Computed values

When gaseous GeEtCl (name: chloro(ethyl)germanium) is calculated with ωB97M-V//ωB97X-D3(BJ), the ground-state 2S + 1 value is 1.

When gaseous Mo(NMe2)2 (name: bis(dimethylamido)molybdenum) is calculated with ωB97M-V//ωB97X-D3(BJ), the ground-state 2S + 1 value is 5.

When gaseous WMe5⁺ (cation of: pentamethyltungsten) is calculated with ωB97M-V//ωB97X-D3(BJ), the ground-state 2S + 1 value is 1.

When gaseous IrCl(PF3) (name: chloro(trifluorophosphine)iridium) is calculated with ωB97M-V//ωB97X-D3(BJ), the ground-state 2S + 1 value is 3.

When gaseous PtClF5 is calculated with ωB97M-V//ωB97X-D3(BJ), the 2S + 1 of the lowest-energy spin state is 3.

When gaseous MoCpMe2⁺ (cation of: (cyclopentadienyl)dimethylmolybdenum) is calculated with ωB97M-V//ωB97X-D3(BJ) (remark: a ground state's spin is unsure), the ground-state 2S + 1 value is 3.

When gaseous RhCp(N2)⁻ (anion of: (cyclopentadienyl)(dinitrogen)rhodium) is calculated with ωB97M-V//ωB97X-D3(BJ), the ground-state 2S + 1 value is 2.

When gaseous CoCp(OH2) (name: aqua(cyclopentadienyl)cobalt) is calculated with ωB97M-V//ωB97X-D3(BJ), the ground-state 2S + 1 value is 3.